CePt2Sn in P63/mmc, tin-119 Mössbauer spectra
functional: r²SCAN
δ(Sn) relative to CaSnO3 or SnO2: 1.59 mm/s
quadrupolar splitting for Sn: -1.00 mm/s
EFG tensor eigenvalue Vzz for Sn: 12.1 ×10²¹ V/m²
asymmetry parameter of the electric field gradient at Sn: 0.00

Y4ScS7 in Cm
functional: r²SCAN
first-neighbor distance r(Sc–S): 2.56 Å
first-neighbor distance r(Y–S): 2.68 Å

Cs(HF)(H2PO4) in Pbca
functional: r²SCAN
mean Bader atomic volume of cesium: 37.3 Å3
mean Bader atomic volume of hydrogen: 1.2 Å3
mean Bader atomic volume of phosphorus: 2.9 Å3
mean Bader atomic volume of oxygen: 18.3 Å3
mean Bader atomic volume of fluorine: 19.5 Å3

Fr2RaZn3F12 in R-3m
functional: r²SCAN
formation energy from the elements: -2.69 eV per atom

Hf4Nb2Ga3C3 in C2/c
functional: r²SCAN
plasma energy ħω_p: 2.67 eV
√⟨v_F²⟩: 3.53 ×10⁵ m/s
ρλ: 27.8 ×10⁻¹⁶ Ω m²
lowest Drude plasma frequency: 2.19 eV
maximum plasma energy ħω_p: 2.92 eV
product of resistivity and electron mean free path along the most favourable axis: 25.1 ×10⁻¹⁶ Ω m²

C8H21O4PS in P-1
functional: HSE06
theoretical smallest direct band-gap energy Eg,dir: 7.18 eV
theoretical Eg (with SOC): 7.13 eV

KTcF5 in C2/c
functional: r²SCAN
first-neighbor distance r(Tc–F): 1.91 Å
first-neighbor distance r(K–F): 2.58 Å

BaTm2CuO5 in Pnma
functional: r²SCAN
B/G: 1.83
longitudinal elastic wave velocity (vl): 5.32 km s⁻¹
shear sound velocity: 2.99 km s⁻¹
average sound velocity: 3.33 km s⁻¹
Debye temperature θD: 420 K
glass limit of κ_lat: 1.1 W/m-K